Calculated properties

## hydroxylated (0001) slab of wurtzite ZnO (bridging OH: 5.6 nm⁻²), surface Zn atom (bonded to 4 O, and to O of the adsorbate; 1.2 Å below the adsorbate-free surface's top heavy atom; one of 2 alike) beside intact adsorbed hexafluoroacetylacetone (enol), surface concentration Γ = 0.92 nm⁻²
PBEsol ΔSCF on r²SCAN+rVV10 geometries results
remark: its lab check passed, but had no case like this; the slab has an unscreened polarization field; the slab's own field lowers the top's lines by roughly 0.2 eV against the substrate's; its calibration, in a metal, may not carry over; a bond of the surface opens
EB(Zn 2p3/2) (adsorbate-free surface E_vac = 0, calibrated to one experimental line): 1024.21 eV

## cubic Y2O3, pair made of a vacancy on the yttrium sublattice and interstitial hydrogen, charge -1, spin 1/2, on the Y site with 6 O at a mean 2.28 Å, about C1 symmetry, nucleus: O with 4 Y at 2.28 to 2.35 Å, 2.81 Å from the atom with the most spin
hybrid DFT (HSE06) results
remark: this charge is never the stable one; the sign means little, as η is near 1
¹⁷O quadrupolar coupling constant CQ: 1.01 MHz
asymmetry of the EFG tensor: 0.90

## the reactant complex of the gas-phase abstraction W(CH3)6 + H → W(CH2)(CH3)5 + H2, doublet
PBE0-D3(BJ)//ωB97X-D3(BJ) results
remark: not checked against measurements
H_rel (298 K, separated reactants as zero): -0.3 kJ mol⁻¹

## a regular Si-N bond near the interface of nitrided SiO2 on Si(001), 1.5 Å into the amorphous SiO2 from interface 1, total charge 0, reaction: Si-N + NH3 → Si-NH2 + H-N
DFT (r2SCAN) results
remark: one path at one site in one model; the bonds that change differ from those named; only H's modes are counted, with one too many at the saddle; not checked against measurements
ZPE correction to the forward barrier (H): -0.008 eV
ZPE correction to Ea,fwd with D in place of H: -0.005 eV
ΔZPE‡_rev (H): 0.060 eV
zero-point energy correction to the reverse barrier for deuterium: 0.042 eV
ΔE_ZPE (reaction, H): -0.067 eV
ΔZPE of reaction for D: -0.048 eV